Computed values

## CdGePAs (space group C2), In substituting for Ge, 1 in 10
r²SCAN results
a: 8.306 Å
cell parameter along the b axis: 11.18 Å
cell parameter along the c axis: 5.827 Å
average bond length at the dopant site (4 nearest neighbors): 2.564 Å
per-atom volume change ΔV/V_0: 1.183 %

## Ag3AlAu4 (space group P4/mmm, tetragonal), neutral point defect V_{Au} (12-fold site), 32-atom supercell, referenced to the pure elements
r²SCAN+D4 results
E_f: 0.97 eV

## AlCl4Ga (space group P21/c, monoclinic), (001) surface, film thickness 9.4 Å
PBEsol results
mean nearest-neighbor separation: 2.272 Å
film thickness t from the outermost nuclear positions: 8.369 Å
shortest interatomic distance: 2.146 Å

## Ag4AlZn2 (space group Cmmm, orthorhombic), neutral point defect Ag_{i}, periodic cell with 28 atoms
PBEsol results
remark: doubtful: the cells may differ in a second way, such as a distortion that only some of them made, so their differences needn't come from the stated change
D(E) averaged from about 0.4 eV below to about 0.4 eV above E_F: 0.259 states/eV per atom

## O8Sr2Zr3 (space group C2/m, monoclinic)
r²SCAN results
VRH shear modulus G: 49.02 GPa
modulus of elasticity (Hill average): 128.8 GPa
Poisson's ratio ν_H in the Hill approximation: 0.314
polycrystalline longitudinal sound velocity: 6.145 km/s
transverse sound velocity v_t of the polycrystalline aggregate: 3.200 km/s
θ_D from the mean sound velocity: 428.6 K

## AlFe3Sc2 (space group P63/mmc, hexagonal), point defect Y_{Sc}, on 1 of 12 sublattice sites
MACE-MPA-0 (machine-learned potential) results
energy of substitution: 0.65 eV

## Ga8S2Se5Te (space group P3m1, trigonal), neutral point defect Se_{i}, periodic cell with 48 atoms
HSE06+D3(BJ) results
calculated widest band gap in the vicinity of the Fermi level: 1.431 eV
calculated E_gap (HOMO-LUMO): 1.431 eV

## LiFeCl4 (space group I-4)
PET-OMat-S (machine-learned potential) results
remark: doubtful: it relaxed to a cell whose proportions differ from the given one's by over 8%
lowest Γ-point phonon frequency excluding acoustic modes (imaginary reported as negative): 49.61 cm⁻¹

## Ag8Pd3 (space group C2/m, monoclinic), (001) surface, film thickness 9.8 Å
mBEEF results
WF: 4.37 eV

## Cr3Mo4 (space group Cmmm, orthorhombic)
OFR2 results
D(E) averaged from about 0.4 eV below to about 0.4 eV above E_F: 0.963 states/eV per atom

## BiGaO3 (space group R-3, rhombohedral)
r²SCAN+D3(BJ)-ATM results
cell volume per atom: 14.8 Å3/atom

## As2Ga7N2P3 (space group P1, triclinic), neutral point defect N_{i}, 28-atom supercell, referenced to the pure elements
MS-PBEl results
remark: doubtful: it includes the strain energy of another functional's geometry
E_f: 2.18 eV

## ZrCoGe (space group Pnma), (001) surface, 3.6 Å film
SOGGA results
WF: 3.57 eV

## Al2NbNiRu2 (space group Amm2, orthorhombic), (010) surface, film thickness 8.4 Å
PBEsol results
D(E) averaged from about 0.2 eV below to about 0.2 eV above E_F: 0.617 states/eV per atom

## NbPd4 (space group I4/m, tetragonal), (100) surface, film thickness 6.2 Å
vdW-DF3-opt2 results
D(E) averaged from about 0.2 eV below to about 0.2 eV above E_F: 0.942 states/eV per atom

## Mg3Sc3Pd2Au (space group P-62m)
PET-OMat-S (machine-learned potential) results
lowest Γ-point phonon frequency excluding acoustic modes (imaginary reported as negative): 77.65 cm⁻¹

## Sc2SeTe (space group P-6m2, hexagonal), neutral point defect V_{Sc}, 36-atom supercell, referenced to the pure elements
r²SCAN results
E_f: 0.46 eV

## MoNb2 (space group I4/mmm, tetragonal), (100) surface, film thickness 8.0 Å
PBEsol results
WF: 3.85 eV

## Au2In3PtY3 (space group P-62m, hexagonal), (10-10) surface, film thickness 6.6 Å
r²SCAN+SOC results
WF: 3.37 eV

## AuCu8 (space group I4/mmm, tetragonal), (100) surface, film thickness 11.6 Å
PBEsol results
WF: 4.46 eV

## Co6BSiGe (space group P-6)
PBEsol+DMFT results
largest long-lived d-shell local moment in the paramagnetic state: 0.433 μB
largest instantaneous d-electron local moment: 1.458 μB
quasi-particle mass in units of the bare band mass: 1.731

## PdAu2Ag5 (space group Pbam)
LAK results
remark: doubtful: it includes the strain energy of another functional's geometry
formation energy per atom: -0.04 eV atom⁻¹

## Ga2SeS (space group R3m), Sb substituting for S, 1 in 7
r²SCAN+D3(BJ) results
a: 3.719 Å
cell parameter along the c axis: 23.39 Å
average bond length at the dopant site (3 nearest neighbors): 2.589 Å
per-atom volume change ΔV/V_0: 1.702 %

## Sn3Ge13 (space group Cm), neutral Sn vacancy (site 3 of 3), 48-atom cell, Sn-rich
PBEsol results
remark: doubtful: a label or description may not fit the structure that was computed
E_f: 1.16 eV

## AlAsSSi (space group P3m1, trigonal), two-dimensional crystal, 2-layer slab
rVV10 results
remark: doubtful
ionisation energy: 5.78 eV

## Al4B3GaN8 (space group Cm, monoclinic)
ωB97X results
calculated widest band gap in the vicinity of the Fermi level: 11.04 eV
calculated E_gap (HOMO-LUMO): 11.04 eV

## AuBaScSe3 (space group Cmcm, orthorhombic), point defect Pb_{Ba}, on 1 of 6 sublattice sites
AK13 results
calculated widest band gap in the vicinity of the Fermi level: 1.422 eV
calculated E_gap (HOMO-LUMO): 1.422 eV

## ScIn3Ga2N6 (space group P3m1), neutral Sc-on-Ga antisite (site 1 of 2), 36-atom cell, from the pure elements
HSE06 results
remark: doubtful: it includes the strain energy of another functional's geometry
E_f: -2.90 eV

## InGa5AsSb5 (space group P2), neutral As-on-Sb antisite (site 2 of 3), 24-atom cell
LDA results
calculated E_gap (HOMO-LUMO): 0.000 eV

## Br6Li2RbSb (space group R-3, rhombohedral), (10-10) surface, film thickness 7.9 Å
PBEsol results
ionisation energy: 6.31 eV

## AlCuNiZr (space group P-6m2, hexagonal), point defect Hf_{Zr} (8-fold site), on 1 of 8 sublattice sites
r²SCAN results
D(E) averaged from about 0.4 eV below to about 0.4 eV above E_F: 0.518 states/eV per atom

## Cd5SSeTe3 (space group Pm, monoclinic)
LDA results
remark: doubtful: the gap is so narrow that the bands may be crossed or inverted
calculated energy gap: 0.02 eV